Calculated properties

| Crystal | Case | Theory | Remark | Shortest bond from adsorbate F to surface B [Å] |
|---|---|---|---|---|
| atomic F coadsorbed with 23.8 preadsorbed B atoms per nm² on Rh(111) | 1.01 nm² cell | rev-vdW-DF2 | the surface itself rearranges; the layer has a lower arrangement that the search missed | 1.32 |